First-principles data

Task: estimate the DD-PBE0 on HSE06 geometries result for a substitutional calcium impurity at the tin site in cassiterite (SnO$_{2}$) (charge -1, spin 1/2, about Cs symmetry, nucleus: Sn with 6 O at 2.05 to 2.07 Å, 4.72 Å from the atom with the most spin, mean of 2 alike) (remark: the isotropic part lacks core polarization).
Answer: Fermi contact term of the ¹¹⁹Sn hyperfine interaction 15.8 MHz and axial component b of the tin-119 hyperfine tensor (A∥ = A$_{iso}$ + 2b) -0.99 MHz

Task: estimate the DD-PBE0 on HSE06 geometries result for a platinum–tin defect pair (Pt$_{Si}$–Sn$_{Si}$) in Si (charge +1, spin 1/2, about Cs symmetry, nucleus: Sn with 3 Si at 2.55 to 2.56 Å and 1 Pt at 2.59 Å, part of the defect, 3.92 Å from the atom with the most spin) (remark: the isotropic part lacks core polarization).
Answer: Fermi contact term of the ¹¹⁹Sn hyperfine interaction 83.1 MHz and axial component b of the tin-119 hyperfine tensor (A∥ = A$_{iso}$ + 2b) -7.06 MHz